{"compound": "zircon (ZrSiO4)", "system": "P incorporated on the Si sublattice next to Y incorporated on the Zr sublattice, charge +1, spin 1/2, about Cs symmetry, nucleus: Zr with 8 O at 2.06 to 2.28 Å, 2.28 Å from the atom with the most spin", "method": "PBEsol on HSE06 geometries", "quadrupolar coupling constant of ⁹¹Zr [MHz]": -18.7, "spin-up minus spin-down electron count in the atom's Voronoi cell [electrons]": -0.006}
{"compound": "beta-gallium(III) oxide", "system": "Zr incorporated on the Ga sublattice next to an O interstitial, charge 0, spin 1/2, on the Ga site with 6 O at a mean 2.00 Å, about C1 symmetry, nucleus: Zr with 7 O at 2.05 to 2.24 Å, part of the defect, 2.08 Å from the atom with the most spin", "method": "r²SCAN on HSE06 geometries", "remark": "this charge is never the stable one", "quadrupolar coupling constant of ⁹¹Zr [MHz]": -32.9, "spin-up minus spin-down electron count in the atom's Voronoi cell [electrons]": -0.013}
{"compound": "monoclinic zirconium dioxide", "space_group": "P2_1/c, No. 14", "system": "W incorporated on the Zr sublattice, charge +1, spin 1/2, about C1 symmetry, nucleus: Zr with 7 O at 2.04 to 2.27 Å, 3.33 Å from the atom with the most spin", "method": "PBEsol on HSE06 geometries", "remark": "not checked against measurements", "quadrupolar coupling constant of ⁹¹Zr [MHz]": -24.7}
{"compound": "wurtzite aluminum nitride", "space_group": "P6_3mc, No. 186", "system": "Ge incorporated on the Al sublattice next to Zr incorporated on the Al sublattice, charge -1, spin 1/2, about Cs symmetry, nucleus: Zr with 4 N at 2.01 to 2.28 Å and 1 Ge at 2.60 Å, part of the defect and with the most spin", "method": "r²SCAN on HSE06 geometries", "remark": "not checked against measurements", "quadrupolar coupling constant of ⁹¹Zr [MHz]": 38.6}
{"compound": "α-quartz SiO2", "space_group": "P3221", "system": "Zr on Si's site next to interstitial Li, charge 0, spin 1/2, about C2 symmetry, nucleus: Zr with 4 O at 1.95 to 2.08 Å, part of the defect and with the most spin", "method": "hybrid DFT (HSE06)", "remark": "not checked against measurements", "quadrupolar coupling constant of ⁹¹Zr [MHz]": -56.0, "asymmetry parameter η": 0.02}
{"compound": "HZO (HfZrO4)", "space_group": "Pc, No. 7", "system": "C incorporated on the O sublattice next to Ti incorporated on the Hf sublattice, polar orthorhombic phase, Hf and Zr in alternate (001) planes, charge +1, spin 1/2, on the O site with 2 Hf and 1 Zr at a mean 2.11 Å, about C1 symmetry, nucleus: Zr with 6 O at 2.03 to 2.28 Å and 1 C at 2.59 Å, 2.59 Å from the atom with the most spin", "method": "DD-PBE0 on HSE06 geometries", "remark": "not checked against measurements; this charge is never the stable one", "quadrupolar coupling constant of ⁹¹Zr [MHz]": -52.5}
{"compound": "bixbyite yttria", "system": "Ca incorporated on the Y sublattice next to Zr incorporated on the Y sublattice, charge +1, spin 1/2, on the Y site with 6 O at a mean 2.28 Å and the Y site with 6 O at a mean 2.28 Å, about C1 symmetry, nucleus: Zr with 6 O at 2.07 to 2.22 Å, part of the defect, 5.59 Å from the atom with the most spin", "method": "DD-PBE0 on HSE06 geometries", "quadrupolar coupling constant of ⁹¹Zr [MHz]": 26.3, "spin-up minus spin-down electron count in the atom's Voronoi cell [electrons]": 0.000}